Calculated properties

When the aqueous complexation reaction [Mo(H₂O)₆]³⁺ + C₂H₄NO₂⁻ = [Mo(C₂H₄NO₂)(H₂O)₄]²⁺ + 2 H₂O (ligand, in any protonation state: glycinate) is calculated with PBE0-D3(BJ)/SMD//B3LYP-D4 with 12 explicit outer waters (remark: the same calculation in ωB97M-V/SMD missed its lab check; the method's mean absolute error on like measurements is 3.3 log units), the log10 of the complex formation constant at 25 °C is 10.4.
When the formation of [Co(C₁₀H₈N₂)(H₂O)₄]²⁺ from [Co(H₂O)₆]²⁺ and C₁₀H₈N₂ with release of 2 H₂O in aqueous solution (ligand, in any protonation state: 2,2′-bipyridine) is calculated with PBE0-D3(BJ)/SMD//B3LYP-D4 with no outer waters (remark: the same calculation in ωB97M-V/SMD missed its lab check; the method's mean absolute error on like measurements is 10.0 log units), the log10 of the complex formation constant at 25 °C is 11.6.
We ran DLPNO-CCSD(T)/CBS//B3LYP-D4 plus ωB97M-V/SMD solvation with no outer waters on the reaction [Rh(H₂O)₆]³⁺ + C₂H₃N₃ ⇌ [Rh(C₂H₃N₃)(H₂O)₅]³⁺ + H₂O in aqueous solution (ligand, in any protonation state: 1,2,4-triazole) (remark: the same calculation in ωB97M-V/SMD missed its lab check; the method's mean absolute error on like measurements is 9.5 log units) and found that its log10 of the complex formation constant at 25 °C is 11.4.
When the aqueous equilibrium [Ag(C3H4N2)(H2O)2]⁺ + C3H4N2 ⇌ [Ag(C3H4N2)2]⁺ + 2 H2O (ligand, in any protonation state: imidazole) is calculated with ωB97M-V/SMD//B3LYP-D4 with 12 explicit outer waters plus a DLPNO-CCSD(T) correction found without them (remark: the same calculation in ωB97M-V/SMD missed its lab check; the method's mean absolute error on like measurements is 2.3 log units), the log10 of the complex formation constant at 25 °C is 7.8.